First-principles data

Q: What does DFT (PBEsol) give for randomly placed W atoms on Al sites in Al3Sc (Pm-3m) (2.9 per 100 lattice sites, or 4% of the Al sites)?
A: The N(E_F) is 0.37 states/(eV atom).

Task: estimate the hybrid DFT (HSE06) result for B_Si-F_O in hafnon (HfSiO₄) (charge -1, spin 1/2, about Cs symmetry, nucleus: O with 1 B at 1.46 Å and 2 Hf at 2.09 to 2.21 Å, 1.46 Å from the atom with the most spin, mean of 2 alike) (remark: this charge is never the stable one).
Answer: local p-channel spin population (PAW-sphere projection) 0.019 electrons

Task: estimate the LAK on r²SCAN geometries result for an O atom (bonded to 1 In, 1 Ga and 2 Zn; 3.72 Å from the defect) at interstitial H (charge +1; as a hydroxyl; nearest metals Ga at 2.4 Å, Zn at 2.5 Å, In at 2.6 Å, In at 3.1 Å and Zn at 3.1 Å) in InGaZnO₄ (amorphous, quench rate = 3 K/ps) (remark: such values missed their lab check; a learned potential made the glass).
Answer: ¹⁷O quadrupole coupling constant (C_Q) -1.94 MHz

Task: estimate the HSE06 on r²SCAN geometries result for an O atom (bonded to 1 Ga and 3 Zn; to 1 Ga and 2 Zn without the defect; 3.34 Å from the defect) at interstitial H (charge +1; as a hydroxyl; nearest metals Zn at 2.3 Å, Zn at 2.4 Å, Ga at 2.6 Å, Zn at 2.7 Å and Zn at 3.1 Å) in Ga-Zn-O in the amorphous phase (Ga:Zn at. ratio 1:2) (remark: such values missed their lab check; a learned potential made the glass; includes a lasting rearrangement of the glass).
Answer: ¹⁷O quadrupole coupling constant (C_Q) 4.27 MHz

Task: estimate the DFT (r2SCAN) result for an O atom (bonded to 3 In and 1 Zn; 2.57 Å from the defect) at an O vacancy holding one H (charge -1; as H on metal; the missing O was bonded to 2 In and 2 Zn; nearest metals Zn at 1.8 Å, Zn at 1.9 Å, In at 2.1 Å, In at 2.6 Å and Zn at 3.7 Å) in amorphous InGaZnO_x (In/Ga/Zn molar ratio 3/1/1) (remark: such values missed their lab check; a learned potential made the glass; it may ionize in a larger cell; metals trap two of the electrons, and in HSE06 such forms are almost never as stable as charge +1).
Answer: ¹⁷O quadrupole coupling constant (C_Q) 2.07 MHz and EFG tensor asymmetry 0.49

Q: What does DD-r²SCAN give for Ru_Ti in rutile TiO₂ (P4₂/mnm) (total magnetic moment 3 μB for q = +1 and 2 μB for q = 0, metastable configuration at q = +1) (remark: depends on the cell's size; such values missed their lab check)?
A: The vertical emission energy for recombination of a conduction band electron with the defect in charge state +1 is 0.93 eV and the vertical defect-to-conduction-band transition energy, initial charge 0 is 2.59 eV.

Task: estimate the r²SCAN+rVV10 result for the Al adatom defect in free-standing monolayer SnO (remark: the same atoms are lower as another defect; such values missed their lab check).
Answer: (+/2+) defect level above the top of the valence band -0.36 eV, (+/2+) defect level below the bottom of the conduction band 3.78 eV, defect level ε(+2/+1) with respect to the vacuum level -6.22 eV, (0/+) defect level above the top of the valence band 0.92 eV, (0/+) defect level below the bottom of the conduction band 2.49 eV and defect level ε(+1/0) with respect to the vacuum level -4.93 eV

Q: What does DD-PBE0 on HSE06 geometries give for Ga_Hf-V_O in HfZrO₄ (Pc) (polar orthorhombic, layer-by-layer Hf/Zr ordering on (001), defect charge -2, total spin 1/2, O site (nearest neighbors: 2 Hf + 1 Zr, avg. 2.11 Å), defect point group ≈ C1)?
A: The net spin magnetization summed over all Ga sites is 0.23 electrons, the net spin magnetization summed over all Hf sites is 0.13 electrons, the net spin magnetization summed over all O sites is 0.31 electrons and the net spin magnetization summed over all Zr sites is 0.32 electrons.

Task: estimate the PBEsol on r²SCAN geometries result for Rh_Ti in TiC (Fm3̄m) (Δμ_i ≤ 0 and vacancy E_f ≥ 0 as the only bounds on the rich limits, no limits from other compounds) (remark: not checked against measurements).
Answer: defect formation energy of dissolved Rh, Ti-rich chemical potentials, bulk Rh reference 2.50 eV and defect formation energy of dissolved Rh, C-rich chemical potentials, bulk Rh reference 1.84 eV

Q: What does BEEF-vdW on rev-vdW-DF2 geometries give for an ordered monolayer of the phosphonic acid C11H25O3P (R-PO(OH)2 → RPO3H* + ½ H2, R = undecyl) on pristine Ni(111) (remark: this kind of calculation missed its lab check)?
A: The surface coverage that minimizes the energy per molecule (out of 3.21, 3.85 and 4.81) is 4.81 molecules/nm².

Q: What does DFT (r2SCAN) give for an Mg atom inserted into amorphous Nb₂O₅ (q = +2, average of the lowest-energy sites of the cells) (remark: a learned potential made the glass)?
A: The q_Bader(Mg) is 1.78 e and the N↑ − N↓ is 0.0 μ_B.

Q: What does LAK on r²SCAN geometries give for an O atom (bonded to 2 In and 1 Ga; 3.41 Å from the defect) at an O vacancy with one H 2.3 Å away (charge -1; as H on metal; the missing O was bonded to 1 In and 2 Ga; the metals nearest to the vacant site are Ga at 1.7 Å, In at 1.7 Å, Ga at 2.2 Å, Zn at 3.2 Å and In at 3.2 Å) in amorphous InGaZnO_x (In/Ga/Zn molar ratio 2/1/1) (remark: such values missed their lab check; a learned potential made the glass; it may ionize in a larger cell; metals trap two of the electrons, and in HSE06 such forms are almost never as stable as charge +1; the sign means little, as η is near 1)?
A: The ¹⁷O quadrupole coupling constant (C_Q) is -4.31 MHz.

Task: estimate the harmonic transition-state theory on r²SCAN+rVV10//rev-vdW-DF2 result for the reaction Ni(dmap)2* → Ni(dmap)* + dmap* on Ni/Si-terminated NiSi(111) precovered with 3.9 CH3 per nm² (1.54 nm² cell, dmap: 1-dimethylamino-2-propoxide) (remark: the same calculation in rev-vdW-DF2 missed its lab check on clean surfaces' barriers; a bond is so stretched that an adsorbate may be little more than its pieces; the barrier may be far too high, as the path may not begin at the reactant's lowest pose; the saddle has no imaginary mode on a rigid slab; the layer rearranges into a higher form than its reference, and a lower one may exist; DFT didn't follow the whole path; may be too fast, as any rise to the separated fragments isn't counted).
Answer: log10 of the rate constant of the forward reaction in s⁻¹ at 200 °C -14.1, log10 of the rate constant of the forward reaction in s⁻¹ at 300 °C -9.5 and log10 of the rate constant of the forward reaction in s⁻¹ at 400 °C -6.3

Q: What does hybrid DFT (HSE06) give for an undercoordinated In with one dangling bond, two bonds to As and one to O near the interface of HfO₂-capped, In-terminated InAs(001) (0.3 Å into the InAs from interface 1, the upper cation-terminated (001) face of InAs against HfO2, total charge 0, reaction: In• + HCl → In-Cl + H) (remark: one path at one site in one model; an end point may not be fully relaxed; not checked against measurements)?
A: The ΔE_rxn (separated reactants → separated products) is 1.22 eV.

Task: estimate the hybrid DFT (HSE06) result for Zn on Ga's site next to Zn on Ga's site in wurtzite GaN (P63mc) (in its lowest form at each charge) (remark: the pair may not be bound; not checked against measurements).
Answer: formation energy relative to the unstrained crystal at -1.5% hydrostatic volume strain, charge -2, Fermi energy at the valence band edge 87 meV, formation energy relative to the unstrained crystal at +1.5% hydrostatic volume strain, charge -2, Fermi energy at the valence band edge -90 meV, formation enthalpy change of the defect in charge state -2 with -2% equibiaxial strain in the (001) plane, Fermi energy at the valence-band edge 36 meV, formation enthalpy change of the defect in charge state -2 with +2% equibiaxial strain in the (001) plane, Fermi energy at the valence-band edge -370 meV, change in defect formation energy at -1% strain under uniaxial stress along [100] for charge state -2, most favorable orientation, Fermi level at the VBM -68 meV and change in defect formation energy at +1% strain under uniaxial stress along [100] for charge state -2, most favorable orientation, Fermi level at the VBM -88 meV

Q: What does r²SCAN with half a core hole give for an O atom (neighbours Zn at 2.06 Å (which has 4 O), Zn at 2.13 Å (5 O), In at 2.14 Å (5 O), In at 2.16 Å (6 O)) in amorphous In-Ga-Zn oxide (In:Ga:Zn = 2:1:3) (defect-free, quenched sample 4, 1 eV broadening, energy scale calibrated to ZnO's measured peak) (remark: such values missed their lab check; a learned potential made the glass)?
A: The oxygen K-edge photoabsorption onset (defined by σ reaching 0.25 Mb) is 530.96 eV, the centroid energy of the O K-edge absorption spectrum between 528 and 548 eV is 538.46 eV, the photon energy of the 1st of 4 absorption maxima at the oxygen K edge is 533.1 eV, the position of the 2nd of 4 oxygen K-edge absorption peaks is 537.9 eV, the energy of the 3rd of 4 absorption maxima at the oxygen K edge is 540.0 eV and the photon energy of the 4th of 4 absorption maxima at the oxygen K edge is 543.2 eV.

Q: What does harmonic transition-state theory on optB88-vdW//rev-vdW-DF2 give for the elementary step cyclo[CH₂CH₂CH₂CH₂CH₂]* → cyclo[CH₂CH₂CH₂CH₂CH]* + H* on the Ir(100) surface (remark: the same calculation in rev-vdW-DF2 missed its lab check on barriers)?
A: The log10 of the rate constant of the forward reaction in s⁻¹ at 200 °C is 8.6, the log10 of the rate constant of the forward reaction in s⁻¹ at 300 °C is 9.3, the log10 of the rate constant of the forward reaction in s⁻¹ at 400 °C is 9.9, the log10 k_b (s⁻¹ per site, unit coverages) at 300 °C is 6.3 and the log10 of the reactive sticking coefficient at 300 °C is -0.4.

Q: What does DD-r²SCAN give for Sn_Zr in monoclinic ZrO₂ (total magnetic moment 0 μB for q = 0 and 1 μB for q = -1) (remark: one charge is never the lowest (negative U); such values missed their lab check)?
A: The reorganization energy in charge state 0, from the optimized geometry of charge state -1 is 1.38 eV, the S (q = 0, from the q = -1 geometry) is 24, the effective mode energy in charge state 0, one-dimensional 0/-1 configuration coordinate is 53 meV and the effective mode energy in charge state -1, one-dimensional 0/-1 configuration coordinate is 41 meV.

Task: estimate the DFT (r2SCAN) result for a Zn atom (bonded to 4 O and 1 H; to 4 O without the defect; 1.92 Å from the defect) at an O vacancy holding one H (charge +1; as H on metal; the missing O was bonded to 1 In, 1 Ga and 1 Zn; nearest metals In at 1.7 Å, Zn at 2.1 Å, Ga at 2.4 Å, In at 3.2 Å and In at 3.4 Å) in amorphous InGaZnO_x (In/Ga/Zn molar ratio 2/3/1) (remark: not checked against measurements; a learned potential made the glass; includes a lasting rearrangement of the glass; without the cell's charged background, about 0.2 eV higher per unit of positive charge; with the core hole its sign may differ).
Answer: Zn 1s BE shift (initial state only) vs. mean Zn BE of the defect-free film -0.05 eV and Zn 1s binding energy shift without final-state effects, relative to the same atom in the absence of the defect 0.13 eV

Task: estimate the r²SCAN+rVV10 result for the reaction O-H* + Ti(OtBu)4 → O-Ti(OtBu)3* + tBuOH (first ligand exchange) on α-cristobalite SiO₂(101) at a hydroxyl coverage of 4.9 nm⁻² (one OH per silanol Si) (lateral cell size 1.63 nm²) (remark: this method missed its lab check on barriers).
Answer: activation energy E_a measured from the adsorbed state 0.45 eV, E_TS relative to the separated reactants -0.88 eV, reverse barrier height measured from the adsorbed product state 0.17 eV and overall barrier height including desorption, max(E_j − E_i) over all states i and later states j 0.45 eV

Task: estimate the RPBE ΔSCF on r²SCAN+rVV10 geometries result for a C atom (bonded to 3 H and C) of intact adsorbed Pt(MeCp)Me3 on bare Rh(111) (coverage 1.01 per nm²) (remark: its lab check passed, but had no case like this; partly dissociated, with a bond stretched by over 18%).
Answer: BE(C 1s) relative to the Fermi edge with single-line experimental calibration 284.03 eV

Q: What does DFT (PBEsol) give for Moᵢ in rutile GeO₂ (P4₂/mnm) (ground-state configuration along the migration path) (remark: a rival form or path lies close; the supercell may bias an open shell's anisotropy; not checked against measurements)?
A: The minimum principal component of the elastic dipole tensor, charge state +2, Fermi level at the valence band maximum (positive for expansion) is 38.7 eV, the intermediate principal value of the elastic dipole tensor (positive = expansive) for charge state +2, Fermi level at the VBM is 43.9 eV and the highest elastic dipole principal value for the defect with charge +2, Fermi level at the top of the valence band (expansion positive) is 50.2 eV.

Task: estimate the DFT (r2SCAN) result for a (101̄0) slab of Pd₂Si (P6̄2m) (Fe2P-type structure, 16.8 Å slab, relaxed in the 1×1 cell, cut between atomic planes 1.49 Å apart, with Pd and Si outermost on one side and Pd on the other, on the side cut with Pd outermost, for the Pd atom 0.33 Å below the outermost atom) (remark: may depend on the slab's thickness; the slab may have begun to change phase, so it may depend on the thickness).
Answer: out-of-plane displacement Δz from the bulk site (positive outward) -0.64 Å, in-plane displacement from the bulk position 0.30 Å, q_Bader -0.51 e and nearest Pd–Si separation 2.38 Å

Q: What does hybrid DFT (HSE06) give for Ca on Si's site in 4H-SiC (P63mc) (4H polytype, charge 0, spin 1, on the quasi-cubic site of Si, about Cs symmetry, nucleus: Si with 4 C at 1.86 to 1.91 Å, 1.86 Å from the atom with the most spin, mean of 4 alike) (remark: the isotropic part lacks core polarization)?
A: The smallest-magnitude principal value of the ²⁹Si hyperfine tensor is 13.9 MHz, the ²⁹Si hyperfine parameter A_2 (principal values ordered by magnitude) is 14.0 MHz and the ²⁹Si HF tensor principal value A_ii (largest in magnitude) is 14.7 MHz.

Task: estimate the TASK on r²SCAN geometries result for ZnTe (F-43m) with N on 1.56% of the Te sites (2.8×10²⁰ cm⁻³) (periodic array of neutral dopants, at the undoped r2SCAN+rVV10 lattice, no spin-orbit coupling) (remark: not checked against measurements; the conduction band edge is ill-defined).
Answer: doping-induced energy shift of the bottom level of the split CB edge manifold -0.425 eV, fraction of conduction-band-edge spectral weight in the lowest of the split levels 42 %, change in energy on doping of the second-lowest level arising from the conduction band edge splitting 0.148 eV and unfolded spectral weight of the second-lowest component of the split conduction band minimum 51 %

Q: What does r²SCAN-D4/SMD//B3LYP-D4 with no outer waters give for the aqueous conversion of [Mg(C2H3O2)(OH)(H2O)4] (octahedral, singlet, ligand bound by 1 carboxyl O) to [Mg(C2H3O2)(OH)(H2O)2] (trigonal bipyramidal, singlet, ligand bound by 2 carboxyl O) (balanced by liquid water; ligand, in any protonation state: acetate) (remark: not checked against measurements)?
A: The standard ΔG at 25 °C is 9.7 kJ/mol.

Q: What does harmonic transition-state theory on r²SCAN+rVV10//rev-vdW-DF2 give for the reaction Ru(PhEt)(chd)* → Ru(chd)* + PhEt* on Ru(10-15) precovered with 5.9 CO per nm² (1.69 nm² cell, PhEt: ethylbenzene, chd: 1,3-cyclohexadiene) (remark: the same calculation in rev-vdW-DF2 missed its lab check on clean surfaces' barriers; a bond is so stretched that an adsorbate may be little more than its pieces; an adsorbate's ring lies on the surface, and has nearly left its metal; may be too fast, as any rise to the separated fragments isn't counted)?
A: The log10 of the rate constant of the forward reaction in s⁻¹ at 200 °C is 11.6, the log10 of the rate constant of the forward reaction in s⁻¹ at 300 °C is 11.8 and the log10 of the rate constant of the forward reaction in s⁻¹ at 400 °C is 12.0.

Task: estimate the r²SCAN on HSE06 geometries result for Ge_Si-Te_Si in diamond cubic Si (Fd3̄m) (charge +1, spin 1/2, about C3v symmetry, nucleus: Si with 3 Si at 2.33 to 2.34 Å and 1 Te at 2.64 Å, 4.39 Å from the atom with the most spin, mean of 3 alike) (remark: probably depends on the cell's size; sensitive to the k-mesh).
Answer: Voronoi atomic spin population ρ 0.085 electrons

Task: estimate the harmonic transition-state theory on r²SCAN+rVV10//rev-vdW-DF2 result for the dissociation of Si₃H₈* into SiH₃SiHSiH₃* and H* on the Si-terminated C54 TiSi₂(111) surface precovered with 8.8 Br atoms/nm² (lateral cell area: 1.36 nm²) (remark: the same calculation in rev-vdW-DF2 missed its lab check on clean surfaces' barriers; the surface itself rearranges; the layer rearranges into a lower form than its reference; it may split as it lands; the layer has a lower arrangement that the search missed; counts from the reactant's rearranged layer; the top may be too high, as its layer is in a higher form than the reactant's; the search may have missed a lower arrangement of the layer; may include a further rebuilding of the surface; the layer is metastable).
Answer: log10 of the rate constant of the forward reaction in s⁻¹ at 200 °C -11.7, log10 of the rate constant of the forward reaction in s⁻¹ at 300 °C -7.7 and log10 of the rate constant of the forward reaction in s⁻¹ at 400 °C -4.9

Q: What does PBEsol ΔSCF on r²SCAN+rVV10 geometries give for a surface Cu atom (bonded to 9 Cu, and to C of the adsorbate; 0.2 Å above the adsorbate-free surface's top heavy atom; one of 4 alike) beside intact adsorbed Co2(CO)8 on pristine Cu(111) (at a coverage of 1.14/nm²) (remark: its lab check passed, but had no case like this; at best metastable, as a reacted form is lower)?
A: The BE(Cu 2p3/2) relative to the Fermi edge with single-line experimental calibration is 933.17 eV and the ΔBE(Cu 2p3/2) vs. the substrate peak is 0.35 eV.

Q: What does hybrid DFT (HSE06) give for V_Mg in MgO (Fm3̄m) (total magnetic moment 1 μB for q = -1 and 0 μB for q = -2) (remark: from an extrapolated curve; such values missed their lab check)?
A: The reorganization energy in charge state -1, from the optimized geometry of charge state -2 is 0.90 eV and the S (q = -1, from the q = -2 geometry) is 14.

Q: What does DFT (r2SCAN) give for an In atom (neighbours O at 2.04, 2.10, 2.11 and 2.14 Å; nearest metal Ga at 3.38 Å; 4.35 Å from the defect) at an O vacancy (charge +1; the missing O was bonded to 2 In and 1 Ga; nearest metals In at 2.0 Å, Ga at 2.0 Å, In at 2.0 Å, In at 3.5 Å and In at 3.9 Å) in In-Ga-O in the amorphous phase (In:Ga at. ratio 2:1) (remark: a learned potential made the glass; the structure isn't a minimum in HSE06; it may ionize in a larger cell; this form is never the stable one in HSE06)?
A: The spin-up minus spin-down s-electron count in the atomic PAW sphere is 0.004 electrons, the l = 1 projected spin population in the atom's PAW augmentation sphere is 0.001 electrons and the atomic d spin population ρ_d within the PAW radius is 0.000 electrons.